First-principles data

crystal & symmetry & case & theory & calculated smallest direct gap [eV] \\
\hline
ordered TiPtGe0.5Si0.5 & No. 160 & [0001] axis strained by -2.25%, remaining dimensions unchanged & DD-RSH-CAM & 1.857 \\